DFT results

## TiSi(210) slab with one Pt atom substituted at the Si site 5.0 Å below its Si/Ti-terminated surface, b shortest, a longest axis (b < c < a)
RPBE on rescaled rev-vdW-DF2 geometries results
remark: the same calculation in rev-vdW-DF2 missed its lab check on pure metals
substitution energy (Pt taken from solid Pt, Si returned to solid Si): 0.36 eV

## NiSi(111) slab with one Sc atom substituted at the Ni site 4.0 Å below its Ni/Si-terminated surface, c > a > b cell setting
rev-vdW-DF2 results
remark: this method missed its lab check on pure metals; metastable, as a structure with a displaced host atom lies lower
substitution energy (Sc taken from solid Sc, Ni returned to ferromagnetic solid Ni): 1.72 eV

## Ru substituting for one Si atom at a depth of 4.6 Å in Si/Ti-terminated C54-TiSi<sub>2</sub>(131), unit cell with a < b < c
RPBE on rescaled rev-vdW-DF2 geometries results
remark: the same calculation in rev-vdW-DF2 missed its lab check on pure metals
substitution energy (Ru taken from solid Ru, Si returned to solid Si): 1.31 eV

## Sb on Ta's site in amorphous Ta4N, mean over sites
r²SCAN results
remark: not checked against measurements; a learned potential made the glass
substitution energy (against bulk Sb and bulk Ta): 1.40 eV

## In_Mo in Mo(111) (site depth 0.7 Å)
rev-vdW-DF2 results
remark: this method missed its lab check on pure metals
substitution energy (In taken from gaseous InH3 minus 3/2 H2, Mo returned to solid Mo): -2.21 eV
segregation energy (from the like site 5.2 Å deep, negative if this site is favored): -1.57 eV

## Zr in place of one N atom 4.8 Å below the N-terminated ε-TaN(10-11) surface, Zr relaxes off the site
r²SCAN+rVV10 on rescaled rev-vdW-DF2 geometries results
remark: the same calculation in rev-vdW-DF2 missed its lab check on pure metals; metastable, as a structure with a displaced host atom lies over 1 eV lower
substitution energy (Zr taken from solid Zr, N returned to gaseous NH3 minus 3/2 H2): 11.24 eV

## Ir in place of one Ta atom 4.0 Å below the Al-terminated Al3Ta(110) surface
RPBE on rescaled rev-vdW-DF2 geometries results
remark: the same calculation in rev-vdW-DF2 missed its lab check on pure metals
substitution energy (Ir taken from solid Ir, Ta returned to solid Ta): -0.18 eV

## iridium incorporated at one Si lattice site 4.5 Å beneath the IrSi(011) surface (Si-terminated), c > a > b cell setting
BEEF-vdW on rescaled rev-vdW-DF2 geometries results
remark: the same calculation in rev-vdW-DF2 missed its lab check on pure metals; a whole plane shifted sideways, so it may depend on the slab's size
substitution energy (Ir taken from solid Ir, Si returned to solid Si): 3.19 eV

## substitutional Br at the Mo site 4.6 Å below the Si-terminated (10-11) surface of hexagonal MoSi<sub>2</sub>, relaxed Br position: off-site
RPBE on rescaled rev-vdW-DF2 geometries results
remark: the same calculation in rev-vdW-DF2 missed its lab check on pure metals; a host atom moved far off its site
substitution energy (Br taken from gaseous HBr minus ½ H2, Mo returned to solid Mo): 6.59 eV

## Ir in place of one Ni atom in the top plane of the ferromagnetic Ni(111) surface
r²SCAN+rVV10 on rescaled rev-vdW-DF2 geometries results
remark: the same calculation in rev-vdW-DF2 missed its lab check on pure metals
substitution energy (Ir taken from solid Ir, Ni returned to ferromagnetic solid Ni): 0.01 eV
segregation energy (from the like site 4.0 Å deep, negative if this site is favored): -0.06 eV

## Rh in place of one Ir atom 1.8 Å below the Ir(100) surface
BEEF-vdW on rescaled rev-vdW-DF2 geometries results
remark: the same calculation in rev-vdW-DF2 missed its lab check on pure metals; the real surface reconstructs, unlike this one
substitution energy (Rh taken from solid Rh, Ir returned to solid Ir): -0.04 eV
segregation energy (from the like site 3.8 Å deep, negative if this site is favored): 0.03 eV

## Ir in place of one Si atom 2.6 Å below the Si/Ti-terminated Ti5Si3(0001) surface
rev-vdW-DF2 results
remark: this method missed its lab check on pure metals; not fully relaxed
substitution energy (Ir taken from solid Ir, Si returned to solid Si): 0.37 eV

## RuAl(110) slab with one Ir atom substituted at the Al site 2.1 Å below its Al/Ru-terminated surface
rev-vdW-DF2 results
remark: this method missed its lab check on pure metals
substitution energy (Ir taken from solid Ir, Al returned to solid Al): 1.99 eV
segregation energy (from the like site 4.2 Å deep, negative if this site is favored): -0.07 eV

## Si-terminated NiSi<sub>2</sub>(111) with one Ni atom 3.8 Å below the surface replaced by Pd
r²SCAN+rVV10 on rescaled rev-vdW-DF2 geometries results
remark: the same calculation in rev-vdW-DF2 missed its lab check on pure metals
substitution energy (Pd taken from solid Pd, Ni returned to ferromagnetic solid Ni): 0.84 eV

## substitutional Zr replacing one Ti atom at a depth of 0.2 Å beneath the TiN(100) surface
r²SCAN+rVV10 on rescaled rev-vdW-DF2 geometries results
remark: the same calculation in rev-vdW-DF2 missed its lab check on pure metals
substitution energy (Zr taken from solid Zr, Ti returned to solid Ti): -0.07 eV
segregation energy (from the like site 4.2 Å deep, negative if this site is favored): -0.64 eV

## CoSi(100) slab with one Rh atom substituted at the Co site 3.0 Å below its Co/Si-terminated surface
RPBE on rescaled rev-vdW-DF2 geometries results
remark: the same calculation in rev-vdW-DF2 missed its lab check on pure metals; the clean slab may be magnetic
substitution energy (Rh taken from solid Rh, Co returned to ferromagnetic solid Co): -0.18 eV

## substitutional Nb atom in the top layer of Ru(10-11)
rev-vdW-DF2 results
remark: this method missed its lab check on pure metals
substitution energy (Nb taken from solid Nb, Ru returned to solid Ru): -0.95 eV
segregation energy (from the like site 4.4 Å deep, negative if this site is favored): -0.35 eV

## CoSi<sub>2</sub>(110) slab with one Rh atom substituted at the Co site 1.9 Å below its Co/Si-terminated surface
BEEF-vdW on rescaled rev-vdW-DF2 geometries results
remark: the same calculation in rev-vdW-DF2 missed its lab check on pure metals
substitution energy (Rh taken from solid Rh, Co returned to ferromagnetic solid Co): 0.11 eV
segregation energy (from the like site 3.8 Å deep, negative if this site is favored): 0.07 eV

## Al-terminated NiAl(100) with one Ni atom 4.3 Å below the surface replaced by Ga
r²SCAN+rVV10 on rescaled rev-vdW-DF2 geometries results
remark: the same calculation in rev-vdW-DF2 missed its lab check on pure metals; the clean slab may be magnetic; run without spin, though it may be magnetic
substitution energy (Ga taken from gaseous GaH3 minus 3/2 H2, Ni returned to ferromagnetic solid Ni): 0.46 eV

## Zr on Ru's site in amorphous Ru37Ta37N26, mean over sites
RPBE on r²SCAN geometries results
remark: not checked against measurements; a learned potential made the glass; only 2 sites gave a value
substitution energy (against bulk Zr and bulk Ru): -0.32 eV

## Ge_Ru in a-Ru<sub>72</sub>B<sub>28</sub>, avg. over sites
RPBE on r²SCAN geometries results
remark: not checked against measurements; a learned potential made the glass
substitution energy (against bulk Ge and bulk Ru): 0.04 eV

## K_W in a-W<sub>39</sub>Si<sub>23</sub>N<sub>38</sub>, avg. over sites
RPBE on r²SCAN geometries results
remark: not checked against measurements; a learned potential made the glass
substitution energy (against bulk K and bulk W): 2.73 eV

## Nb in place of one Cu atom in the top plane of the Cu(111) surface
RPBE on rescaled rev-vdW-DF2 geometries results
remark: the same calculation in rev-vdW-DF2 missed its lab check on pure metals
substitution energy (Nb taken from solid Nb, Cu returned to solid Cu): 1.57 eV
segregation energy (from the like site 4.1 Å deep, negative if this site is favored): 0.40 eV

## Zr_Ta in a-Ni<sub>50</sub>Ta<sub>50</sub>, avg. over sites
r²SCAN results
remark: not checked against measurements; a learned potential made the glass; only 2 sites gave a value
substitution energy (against bulk Zr and bulk Ta): 0.22 eV

## zirconium incorporated at one Si lattice site 0.4 Å beneath the TaSi<sub>2</sub>(10-12) surface (Si-terminated)
r²SCAN+rVV10 on rescaled rev-vdW-DF2 geometries results
remark: the same calculation in rev-vdW-DF2 missed its lab check on pure metals
substitution energy (Zr taken from solid Zr, Si returned to solid Si): 0.53 eV
segregation energy (from the like site 4.2 Å deep, negative if this site is favored): -1.33 eV

## single N-for-Sc substitution in the terminating Sc plane of ScSi(010), lattice parameters c < a < b, N relaxed off-site
BEEF-vdW on rescaled rev-vdW-DF2 geometries results
remark: the same calculation in rev-vdW-DF2 missed its lab check on pure metals; metastable, as the impurity lies lower away from the site
substitution energy (N taken from gaseous NH3 minus 3/2 H2, Sc returned to solid Sc): 2.32 eV

## Ir in place of one Si atom 1.9 Å below the Si-terminated NbSi2(10-12) surface
BEEF-vdW on rescaled rev-vdW-DF2 geometries results
remark: the same calculation in rev-vdW-DF2 missed its lab check on pure metals
substitution energy (Ir taken from solid Ir, Si returned to solid Si): 0.88 eV
segregation energy (from the like site 4.1 Å deep, negative if this site is favored): -0.58 eV

## Mg_Ta in a-Ta<sub>40</sub>W<sub>35</sub>Si<sub>25</sub>, avg. over sites
PBEsol on r²SCAN geometries results
remark: not checked against measurements; a learned potential made the glass; only 2 sites gave a value
substitution energy (against bulk Mg and bulk Ta): 1.17 eV

## H in place of one Al atom 5.5 Å below the Al-terminated γ-TiAl(110) surface, indices of the four-atom cell, H sits at the side of the vacancy, whose formation is included
r²SCAN+rVV10 on rescaled rev-vdW-DF2 geometries results
remark: the same calculation in rev-vdW-DF2 missed its lab check on pure metals; the slab may have a lower magnetic state
substitution energy (H taken from gaseous ½ H2, Al returned to solid Al): 2.22 eV

## Ga_Ta in a-Ta<sub>39</sub>Al<sub>14</sub>N<sub>47</sub>, avg. over sites
RPBE on r²SCAN geometries results
remark: not checked against measurements; a learned potential made the glass
substitution energy (against bulk Ga and bulk Ta): 2.04 eV

## Zr_W in a-Ni<sub>55</sub>W<sub>45</sub>, avg. over sites
RPBE on r²SCAN geometries results
remark: not checked against measurements; a learned potential made the glass; only 1 site gave a value
substitution energy (against bulk Zr and bulk W): -0.69 eV

## Ti_Mo in a-Mo<sub>2</sub>C, avg. over sites
r²SCAN results
remark: not checked against measurements; a learned potential made the glass
substitution energy (against bulk Ti and bulk Mo): -1.16 eV